Computed values

Formula; Symmetry; Functional; Effective mass of electrons [m0]
Li2NaRbSe2; No. 99; HSE06; 0.29
BeMgZn2Te4; P-42m; WC; 0.14
Hf2TiGeC4; P3m1; SCAN+rVV10; 0.51
ZrHf2Ca3O9; No. 65; r²SCAN; 0.54